According to LAK on r2SCAN geometries, an O atom (neighbours Ga at 1.79 Å (which has 4 O), Zn at 1.93 Å (4 O), Zn at 1.99 Å (4 O); 2.6 Å from the defect) at interstitial H (charge -1; as H on metal; nearest metals Ga at 1.6 Å, Ga at 2.0 Å, In at 2.6 Å, Zn at 3.5 Å and Zn at 3.5 Å) in non-crystalline InGaZnO4 formed by cooling at 270 kelvin per picosecond (remark: such values missed their lab check; a learned potential made the glass; usually not the lowest form at this charge) has a quadrupole coupling C_Q of ¹⁷O of 4.61 MHz and a field-gradient asymmetry η of 0.67.